formula	space group	case	functional	remark	result
Sc4Mg3Ag3	P4/nmm	-	r2SCAN meta-GGA	the magnetic order is undecided	maximum magnetic moment on an individual atom 0.24 Bohr magnetons; volume magnetization μ0M 0.00 T; absolute value of the spin polarization at EF 0.00 %; energy by which FM order is favored over the best competing order -1 meV per magnetic atom
Li2BeF4	#227	-	r2SCAN+rVV10	-	G 59 GPa; tensile modulus 145 GPa
SrHfS4	#131	-	r2SCAN+rVV10	-	G 34 GPa; tensile modulus 89 GPa
CoNi5Si3	P21/m	-	r2SCAN meta-GGA	-	formation energy per atom -0.50 eV/atom
NaCoH4	#63	-	r2SCAN meta-GGA	the crystal is unstable	H2 release energy -0.56 eV per molecule
Ag3GaI4	#63	-	r2SCAN meta-GGA	-	theoretical density 5.44 g/cm³; energy above the lowest-energy combination of other phases 60 meV per atom; E_coh 2.39 eV/atom
AgInSe2	R-3m	(10-11) surface	r2SCAN+rVV10	-	γ_surf 0.47 J m-2
NbMnAuSnSi	Pmc21	-	r2SCAN meta-GGA	-	theoretical density 9.35 g/cm³; energy above the lowest-energy combination of other phases 139 meV per atom; E_coh 4.48 eV/atom; density of states at the Fermi energy 0.42 per eV per atom
Cs2HgS2	C2/m	-	r2SCAN+rVV10	-	energy above the lowest-energy combination of other phases 29 meV per atom
LaSi3As5	#160	-	r2SCAN+rVV10	-	V/N 23.2 Å³ per atom
Hf2Ti5	R-3m	-	DFT (PBEsol)	-	formation energy per atom 0.06 eV/atom
Pt4Ge5	P21/m	-	r2SCAN meta-GGA	-	formation energy per atom -0.40 eV/atom